Calculations on the V-Rh compound V3Rh5 (No. 38) with r2SCAN yield an average Bader volume per V atom of 9.7 Å^3 and an average Bader volume per Rh atom of 15.8 Å^3.

Calculations on barium phosphide (Ba5P) (No. 12) with r2SCAN yield an average Bader volume per Ba atom of 55.2 Å^3 and an average Bader volume per P atom of 42.0 Å^3.

Calculations on CrN (F-43m) with r2SCAN yield an average Bader volume per Cr atom of 9.2 Å^3 and an average Bader volume per N atom of 11.9 Å^3.

With r2SCAN, we obtain for lithium silver fluoride (LiAg2F4) (No. 70) an average Bader volume per Li atom of 2.9 Å^3, an average Bader volume per Ag atom of 17.2 Å^3 and an average Bader volume per F atom of 14.0 Å^3.

Calculations on calcium iridium silicide (CaIr2Si2) (No. 139) with r2SCAN yield an average Bader volume per Ca atom of 12.5 Å^3, an average Bader volume per Ir atom of 22.7 Å^3 and an average Bader volume per Si atom of 12.7 Å^3.

Calculations on CoGeAs (No. 14) with r2SCAN yield an average Bader volume per Co atom of 11.6 Å^3, an average Bader volume per Ge atom of 15.6 Å^3 and an average Bader volume per As atom of 18.0 Å^3.

With r2SCAN, we obtain for the Ca-Mg-Ag compound Ca3Mg7Ag4 (No. 12) an average Bader volume per Ca atom of 16.1 Å^3, an average Bader volume per Mg atom of 12.8 Å^3 and an average Bader volume per Ag atom of 48.8 Å^3.

With r2SCAN, we obtain for yttrium zinc germanide (YZnGe) (No. 194) an average Bader volume per Y atom of 16.2 Å^3, an average Bader volume per Zn atom of 17.7 Å^3 and an average Bader volume per Ge atom of 26.4 Å^3.

Calculations on tetragonal tin monophosphide with r2SCAN yield an average Bader volume per Sn atom of 20.7 Å^3 and an average Bader volume per P atom of 24.1 Å^3.

Calculations on K2Y2ZrSe6 (C2/m) with r2SCAN+rVV10 yield an average Bader volume per K atom of 21.9 Å^3, an average Bader volume per Y atom of 15.0 Å^3, an average Bader volume per Zr atom of 13.6 Å^3 and an average Bader volume per Se atom of 38.7 Å^3.

With r2SCAN, we obtain for strontium fluoride (SrF4) (No. 12) an average Bader volume per Sr atom of 16.7 Å^3 and an average Bader volume per F atom of 13.0 Å^3.

Calculations on (H3O)In(HPO3)2 (No. 186) with r2SCAN+rVV10 yield an average Bader volume per In atom of 10.9 Å^3, an average Bader volume per H atom of 4.5 Å^3, an average Bader volume per P atom of 3.7 Å^3 and an average Bader volume per O atom of 16.6 Å^3.

With r2SCAN, we obtain for the Ta-V-Ga compound TaV5Ga6 (No. 10) an average Bader volume per Ta atom of 16.6 Å^3, an average Bader volume per V atom of 12.0 Å^3 and an average Bader volume per Ga atom of 16.6 Å^3.

Calculations on CoB (Cmcm) with r2SCAN yield an average Bader volume per Co atom of 8.7 Å^3 and an average Bader volume per B atom of 6.5 Å^3.

With r2SCAN+U, we obtain for copper magnesium chromium oxide (CuMg30CrO32) (No. 123) an average Bader volume per Cu atom of 10.4 Å^3, an average Bader volume per Mg atom of 4.5 Å^3, an average Bader volume per Cr atom of 7.7 Å^3 and an average Bader volume per O atom of 13.9 Å^3.

Calculations on the Y-Ni-Zn compound Y2NiZn3 (No. 25) with r2SCAN yield an average Bader volume per Y atom of 16.1 Å^3, an average Bader volume per Ni atom of 20.3 Å^3 and an average Bader volume per Zn atom of 21.0 Å^3.

With r2SCAN, we obtain for Ca5SiO4(AsO4)2 (P212121) an average Bader volume per Ca atom of 12.1 Å^3, an average Bader volume per Si atom of 2.8 Å^3, an average Bader volume per As atom of 7.7 Å^3 and an average Bader volume per O atom of 16.2 Å^3.

Calculations on titanium nickel carbide (Ti4Ni2C) (No. 227) with r2SCAN yield an average Bader volume per Ti atom of 10.4 Å^3, an average Bader volume per Ni atom of 18.3 Å^3 and an average Bader volume per C atom of 13.3 Å^3.

Calculations on the Ni-Ir-Pt compound NiIrPt2 (No. 160) with r2SCAN yield an average Bader volume per Ni atom of 10.2 Å^3, an average Bader volume per Ir atom of 15.1 Å^3 and an average Bader volume per Pt atom of 15.5 Å^3.

With r2SCAN, we obtain for the Cr-Mn compound CrMn (No. 221) an average Bader volume per Cr atom of 13.7 Å^3 and an average Bader volume per Mn atom of 14.5 Å^3.

Calculations on lanthanum technetium aluminum boride (LaTc2Al2B) (No. 123) with r2SCAN yield an average Bader volume per La atom of 22.0 Å^3, an average Bader volume per Tc atom of 22.5 Å^3, an average Bader volume per Al atom of 13.4 Å^3 and an average Bader volume per B atom of 10.3 Å^3.

With r2SCAN, we obtain for the Ca-Nb-Ru compound CaNbRu2 (No. 123) an average Bader volume per Ca atom of 12.6 Å^3, an average Bader volume per Nb atom of 13.0 Å^3 and an average Bader volume per Ru atom of 22.4 Å^3.

With r2SCAN, we obtain for Sr2B5O9(OH)·H2O (No. 1) an average Bader volume per Sr atom of 16.7 Å^3, an average Bader volume per H atom of 2.5 Å^3, an average Bader volume per B atom of 1.3 Å^3 and an average Bader volume per O atom of 14.7 Å^3.

With r2SCAN, we obtain for the Sc-Hf-Zn compound ScHf2Zn6 (No. 191) an average Bader volume per Sc atom of 11.7 Å^3, an average Bader volume per Hf atom of 15.8 Å^3 and an average Bader volume per Zn atom of 17.8 Å^3.

With r2SCAN, we obtain for LuGaTeO6 (No. 149) an average Bader volume per Lu atom of 12.2 Å^3, an average Bader volume per Ga atom of 6.9 Å^3, an average Bader volume per Te atom of 8.3 Å^3 and an average Bader volume per O atom of 13.3 Å^3.

Calculations on C8H12I2N4Se2 (No. 2) with r2SCAN+rVV10 yield an average Bader volume per C atom of 10.0 Å^3, an average Bader volume per H atom of 5.8 Å^3, an average Bader volume per N atom of 12.8 Å^3, an average Bader volume per Se atom of 29.7 Å^3 and an average Bader volume per I atom of 52.6 Å^3.

Calculations on gold bismuth arsenide (AuBiAs) (No. 156) with r2SCAN yield an average Bader volume per Au atom of 23.1 Å^3, an average Bader volume per Bi atom of 25.4 Å^3 and an average Bader volume per As atom of 22.1 Å^3.

Calculations on potassium thallium neptunium sulfide (K3Tl2NpS6) (No. 12) with r2SCAN+rVV10 yield an average Bader volume per K atom of 20.8 Å^3, an average Bader volume per Tl atom of 22.1 Å^3, an average Bader volume per Np atom of 19.3 Å^3 and an average Bader volume per S atom of 31.1 Å^3.

With r2SCAN, we obtain for the Ba-Al compound BaAl2 (No. 74) an average Bader volume per Ba atom of 28.0 Å^3 and an average Bader volume per Al atom of 26.8 Å^3.

Calculations on Ca2Zn4In3Al (P-4m2) with r2SCAN yield an average Bader volume per Ca atom of 15.4 Å^3, an average Bader volume per Zn atom of 21.2 Å^3, an average Bader volume per In atom of 27.5 Å^3 and an average Bader volume per Al atom of 18.1 Å^3.

With r2SCAN+U, we obtain for Pb2Cu(AsO4)2 (No. 12) an average Bader volume per Pb atom of 22.2 Å^3, an average Bader volume per Cu atom of 13.5 Å^3, an average Bader volume per As atom of 7.8 Å^3 and an average Bader volume per O atom of 15.7 Å^3.

Calculations on Ba3Au2Zn2 (Immm) with r2SCAN yield an average Bader volume per Ba atom of 31.3 Å^3, an average Bader volume per Au atom of 39.2 Å^3 and an average Bader volume per Zn atom of 24.3 Å^3.